tetragonal TaLuO₄ (I4₁/a, #88) by DFT (r2SCAN) => calculated E_g 4.9 eV